DFT results

1. ordered Ta₀.₅Nb₀.₅Al₃ (#123), 1:1 superlattice: PBEsol+DMFT maximum long-time d-shell magnetic moment in the paramagnetic phase 0.053 μB, maximum equal-time d-shell moment 1.697 μB
2. rutile NbO₂: PBEsol+DMFT maximum long-time d-shell magnetic moment in the paramagnetic phase 0.167 μB, maximum equal-time d-shell moment 1.439 μB, m*/m_band 1.168
3. TiCo2Rh (P4/mmm): PBEsol+DMFT maximum long-time d-shell magnetic moment in the paramagnetic phase 0.370 μB, maximum equal-time d-shell moment 1.595 μB, m*/m_band 1.554
4. Cr₃Co (#223): PBEsol+DMFT maximum long-time d-shell magnetic moment in the paramagnetic phase 0.362 μB, maximum equal-time d-shell moment 2.012 μB, m*/m_band 1.486